Simulation summary

Compound; Symmetry; System; Functional; Remark; Result
orthorhombic silicon disulfide; -; Cu replacing Si, 1 in every 12 substituted; rVV10; -; "M_tot per cell 1 μB; maximum spin magnetic moment on a single atom 0.190 μB"
CoSc2Si2 (100); P4/mbm, #127; 12.2 Å thick layer; DFT (PBEsol); -; γ_surf 2.0 J/m²
Cu2C3S3; P-1, #2; Sn replacing S (site 2 of 3), 1 in every 12 substituted; hybrid DFT (HSE06); -; ΔE_sub 1.3 eV
PtSnGe (110); F-43m, #216; 8.8 Å thick layer; r2SCAN+SOC; -; γ_surf 0.7 J/m²
VNbSb4; Cm, #8; -; PBEsol+DMFT; -; "maximum long-time d-shell magnetic moment in the paramagnetic phase 0.197 μB; instantaneous d-shell moment (maximum over sites) 1.964 μB; quasiparticle mass enhancement factor m*/mb 1.207"
W4ZrHfO16; C2/m, #12; -; HSE06+D3(BJ); doubtful: it includes the strain energy of another functional's geometry; E_mix (ref. ZrW2O8 and HfW2O8, both C2/m) 0.080 meV/atom
Al2NbSr3O9; P-3m1, #164; La replacing Sr (site 2 of 2), 11.1% La substitution; DFT (PBEsol); -; mean density of states in a window of roughly ±0.4 eV centred on EF 0.311 states/eV per atom
PtCaSb; Pnma, #62; As replacing Sb, 25% As substitution; BEEF-vdW; -; mean density of states in a window of roughly ±0.4 eV centred on EF 0.427 states/eV per atom
nickel sulfate; Cmcm, #63; neutral native S interstitial, 48 atoms per supercell, pure elements as reference; DFT (PBEsol); not the ground state; defect formation energy 3.7 eV
Rh2Mo; Cmcm, #63; neutral vacancy on the Mo sublattice, supercell of 36 atoms; r2SCAN+SOC; -; mean density of states in a window of roughly ±0.4 eV centred on EF 0.877 states/eV per atom
Ba3Se2Po; P-3m1; neutral Ba vacancy (next to 6 Se), 24-atom cell, from the pure elements; hybrid DFT (HSE06); doubtful: it includes the strain energy of another functional's geometry; defect formation energy 7.0 eV
Ga2ZnAgSc4; R-3m, #166; neutral Sc-on-Ga antisite, supercell of 32 atoms; r2SCAN+SOC; -; mean density of states in a window of roughly ±0.4 eV centred on EF 0.846 states/eV per atom
FeZr5HfAs2; Amm2, #38; -; DFT (PBEsol); -; "mean density of states in a window of roughly ±0.4 eV centred on EF 0.865 states/eV per atom; Voigt–Reuss–Hill shear modulus 66.55 GPa; aggregate Young's modulus Y (VRH) 171.8 GPa; Γ-point frequency of the computational cell's topmost phonon branch 231.1 cm-1; E_mix (ref. Zr6FeAs2 and Hf6FeAs2, both P-62m) 12.27 meV/atom; Poisson's ratio (Hill) 0.290"
Nb2TaSiC4; P3m1, #156; neutral Ta-on-Si antisite, supercell of 32 atoms; mTASK; -; mean density of states in a window of roughly ±0.4 eV centred on EF 0.334 states/eV per atom
SnCo2Sc; P4/mmm, #123; -; DFT (r2SCAN); -; computed band gap 0.0 eV
CdPb4S5 (001); I4/m, #87; 5.9 Å thick layer; DFT (PBEsol); -; E_vac − E_VBM 4.6 eV
Al3Rh3IrCo2Ti3; Imm2, #44; -; MACE-MPA-0 (machine-learned potential); doubtful: it relaxed to a cell whose proportions differ from the given one's by over 8%; "aggregate shear-wave velocity VS 2.814 km/s; elastic-constant Debye temperature TD 393.5 K"
Ta3VW2; P4/mmm; (110) surface, 6.8 Å film; DFT (r2SCAN); -; mean density of states in a window of roughly ±0.2 eV centred on EF 1.158 states/eV per atom
TeAsCl; P3m1; -; PET-MAD-S 1.6+D3(BJ) (machine-learned potential); without LO-TO splitting; top zone-centre optical mode 232 cm-1
Al5ZrSc2; I4/mmm, #139; -; hybrid DFT (HSE06); doubtful: it includes the strain energy of another functional's geometry; ΔHf -0.5 eV/atom
NiCo (001); C2/m, #12; 11.3 Å thick layer; MEAM (force field); -; γ_surf 1.8 J/m²
MoV10 (100); C2/m, #12; 5.3 Å thick layer; hybrid DFT (HSE06); -; mean density of states in a window of roughly ±0.2 eV centred on EF 0.784 states/eV per atom
keithconnite (Pd20Te7); -; -; r2SCAN+rVV10; -; mean density of states in a window of roughly ±0.4 eV centred on EF 0.426 states/eV per atom
zinc indium sulfide; -; two-dimensional structure; DFT (PBEsol); doubtful; work function Φ 4.3 eV
Al2BAs3; Imm2, #44; neutral vacancy on the As sublattice (next to 1 B), 30 atoms per supercell, pure elements as reference; MACE-MPA-0 (machine-learned potential); -; defect formation energy 2.3 eV
MoLi4O5; P-1, #2; H replacing O (site 2 of 5), 1 in every 20 substituted; r2SCAN+D3(BJ)-ATM; doubtful: differences from other cells or methods may come from unequal k-meshes, smearings or other settings; maximum spin magnetic moment on a single atom 0.534 μB
Al5NP3As (100); Imm2, #44; 7.5 Å thick layer; hybrid DFT (HSE06); -; computed min. direct gap 1.726 eV
InKSbH; R3m, #160; -; r2SCAN+D3(BJ); -; effective mass of electrons 0.10 m₀
MnAl6; Cmcm; -; hybrid DFT (HSE06); -; mean density of states in a window of roughly ±0.4 eV centred on EF 0.213 states/eV per atom
manganese diboride; P6/mmm, #191; Ga replacing B, 1 in every 16 substituted; DFT (PBEsol); -; "a-axis lattice constant 3.051 Å; lattice parameter c 2.922 Å; average distance from the dopant site to its 3 nearest neighbors 1.963 Å; ΔV_atom/V_atom 5.980 %"
WMoO6; Pm; -; LAK; -; computed min. direct gap 2.886 eV
CoW3B3; Cmcm, #63; neutral native B interstitial, 42 atoms per supercell, pure elements as reference; BEEF-vdW; doubtful: it includes the strain energy of another functional's geometry; defect formation energy 4.0 eV